compound	system	functional	remark	+1/0 CTL with respect to the VBM of Si [eV]	0/-1 CTL with respect to the VBM of Si [eV]
regular Si-Si bond with added H near the interface of nitrided SiO2 on Si(001)	1.2 Å on the silicon side of interface no. 1	HISS	one site in one model; a metastable level in HSE06; the defect moves or rebonds away from this site; the same calculation in HSE06 missed its lab check	1.00	1.18